DFT results

Task: estimate the ωB97M-V/SMD//B3LYP-D4 with no outer waters result for the aqueous equilibrium [Zn(NH3)3(H2O)3]²⁺ + NH3 ⇌ [Zn(NH3)4]²⁺ + 3 H2O (remark: this method missed its lab check; the method's mean absolute error on like measurements is 8.1 log units).
Answer: log stability constant (log₁₀ K) at 25 °C 8.2 and standard reaction Gibbs energy at 25 °C -47.0 kJ/mol

Task: estimate the r2SCAN-D4/SMD//B3LYP-D4 with no outer waters result for the displacement of 2 H2O from aqueous [Ru(H2O)6]³⁺ by one C5H7NO4²⁻ ion to form [Ru(C5H8NO4)(OH)(H2O)3]⁺ (ligand, in any protonation state: L-glutamate) (remark: the same calculation in ωB97M-V/SMD missed its lab check; the method's mean absolute error on like measurements is 8.8 log units).
Answer: log stability constant (log₁₀ K) at 25 °C 42.3

Q: What does ωB97M-V/C-PCM//B3LYP-D4 with no outer waters give for the aqueous-phase reaction [Pb(H2O)6]²⁺ + C3H4N2 → [Pb(C3H4N2)(H2O)4]²⁺ + 2 H2O (ligand, in any protonation state: pyrazole) (remark: the same calculation in ωB97M-V/SMD missed its lab check)?
A: The log stability constant (log₁₀ K) at 25 °C is 0.4.

Q: What does ωB97M-V/SMD//B3LYP-D4 with no outer waters give for the aqueous equilibrium [Ga(H2O)6]³⁺ + NO2⁻ ⇌ [Ga(NO2)(H2O)5]²⁺ + H2O (ligand, in any protonation state: nitrite) (remark: this method missed its lab check; the method's mean absolute error on like measurements is 8.1 log units)?
A: The log stability constant (log₁₀ K) at 25 °C is 7.3 and the standard reaction Gibbs energy at 25 °C is -41.6 kJ/mol.

Q: What does LC-ωPBE-D3(BJ)/SMD//B3LYP-D4 with no outer waters give for [Fe(NH3)4(H2O)2]³⁺ + NH3 ⇌ [Fe(NH3)5(H2O)]³⁺ + H2O in water (remark: the same calculation in ωB97M-V/SMD missed its lab check; the method's mean absolute error on like measurements is 8.8 log units)?
A: The log stability constant (log₁₀ K) at 25 °C is 8.3.

Q: What does r2SCAN-D4/SMD//B3LYP-D4 with no outer waters give for the solution-phase equilibrium C2H6O7P2²⁻ + [Cu(H2O)6]²⁺ ⇌ [Cu(C2H6O7P2)(H2O)3]⁰ + 3 H2O (solvent: water) (ligand, in any protonation state: 1-hydroxyethane-1,1-diphosphonate) (remark: the same calculation in ωB97M-V/SMD missed its lab check; the method's mean absolute error on like measurements is 8.8 log units)?
A: The log stability constant (log₁₀ K) at 25 °C is 18.2.

Q: What does r2SCAN-D4/SMD//B3LYP-D4 with no outer waters give for Cu(H2O)4+ + CH3O3S- = Cu(CH3O3S)(H2O)3 + H2O (aqueous) (ligand, in any protonation state: methanesulfonate) (remark: the same calculation in ωB97M-V/SMD missed its lab check; the method's mean absolute error on like measurements is 8.8 log units)?
A: The log stability constant (log₁₀ K) at 25 °C is 1.5.

Task: estimate the r2SCAN-D4/SMD//B3LYP-D4 with 12 explicit outer waters result for the solution-phase equilibrium C4H4O6²⁻ + [Pb(H2O)6]²⁺ ⇌ [Pb(C4H4O6)(H2O)2]⁰ + 4 H2O (solvent: water) (ligand, in any protonation state: L-tartrate) (remark: the same calculation in ωB97M-V/SMD missed its lab check; the method's mean absolute error on like measurements is 1.9 log units).
Answer: log stability constant (log₁₀ K) at 25 °C 5.6

Q: What does LC-ωPBE-D3(BJ)/SMD//B3LYP-D4 with no outer waters give for the aqueous-phase ligand exchange [Ag(H2O)5]⁺ + C5H7O2⁻ → [Ag(C5H7O2)(H2O)] + 4 H2O (ligand, in any protonation state: acetylacetonate) (remark: the same calculation in ωB97M-V/SMD missed its lab check; the method's mean absolute error on like measurements is 8.8 log units; a structure keeps a stray imaginary mode)?
A: The log stability constant (log₁₀ K) at 25 °C is 11.8.

Q: What does LC-ωPBE-D3(BJ)/SMD//B3LYP-D4 with no outer waters give for the aqueous-phase ligand exchange [Cu(C2H4NO2)(H2O)4]⁺ + C2H4NO2⁻ → [Cu(C2H4NO2)2(H2O)] + 3 H2O (ligand, in any protonation state: glycinate) (remark: the same calculation in ωB97M-V/SMD missed its lab check; the method's mean absolute error on like measurements is 8.8 log units)?
A: The log stability constant (log₁₀ K) at 25 °C is 18.8.

Task: estimate the r2SCAN-D4/SMD//B3LYP-D4 with 12 explicit outer waters result for the anation of [Ru(H2O)6]³⁺ by C2H2N3⁻ in aqueous medium to yield [Ru(C2H3N3)(OH)(H2O)4]²⁺ and H2O (ligand, in any protonation state: 1,2,3-triazole) (remark: the same calculation in ωB97M-V/SMD missed its lab check; the method's mean absolute error on like measurements is 1.9 log units).
Answer: log stability constant (log₁₀ K) at 25 °C 17.3

Task: estimate the ωB97M-V/C-PCM//B3LYP-D4 with no outer waters result for the displacement of 2 H2O from aqueous [Cr(H2O)6]³⁺ by one C4H4O6²⁻ ion to form [Cr(C4H4O6)(H2O)4]⁺ (ligand, in any protonation state: L-tartrate) (remark: the same calculation in ωB97M-V/SMD missed its lab check).
Answer: log stability constant (log₁₀ K) at 25 °C 36.3

Q: What does LC-ωPBE-D3(BJ)/SMD//B3LYP-D4 with no outer waters give for [Al(H2O)6]³⁺ + C6H15NO3 ⇌ [Al(C6H16NO3)(OH)(H2O)4]³⁺ + H2O in water (ligand, in any protonation state: triethanolamine) (remark: the same calculation in ωB97M-V/SMD missed its lab check; the method's mean absolute error on like measurements is 8.8 log units)?
A: The log stability constant (log₁₀ K) at 25 °C is 13.1.

Task: estimate the ωB97M-V/SMD//B3LYP-D4 with 12 explicit outer waters plus a DLPNO-CCSD(T) correction found without them result for the aqueous equilibrium [Al(H2O)6]³⁺ + C2H6O2 ⇌ [Al(C2H6O2)(H2O)5]³⁺ + H2O (ligand, in any protonation state: ethylene glycol) (remark: the same calculation in ωB97M-V/SMD missed its lab check; the method's mean absolute error on like measurements is 2.3 log units).
Answer: log stability constant (log₁₀ K) at 25 °C -1.7

Q: What does r2SCAN-D4/SMD//B3LYP-D4 with 12 explicit outer waters give for the aqueous-phase ligand exchange [Pb(HO2)(H2O)5]⁺ + HO2⁻ → [Pb(HO2)(H2O2)(OH)(H2O)] + 3 H2O (ligand, in any protonation state: peroxide) (remark: the same calculation in ωB97M-V/SMD missed its lab check; the method's mean absolute error on like measurements is 1.9 log units)?
A: The log stability constant (log₁₀ K) at 25 °C is 1.3.

Q: What does ωB97M-V/SMD//B3LYP-D4 with 12 explicit outer waters give for the complexation equilibrium [BiCl(H2O)7]²⁺ + Cl⁻ ⇌ [BiCl2(H2O)6]⁺ + H2O in water (remark: this method missed its lab check; the method's mean absolute error on like measurements is 1.8 log units)?
A: The log stability constant (log₁₀ K) at 25 °C is 0.0 and the standard reaction Gibbs energy at 25 °C is -0.3 kJ/mol.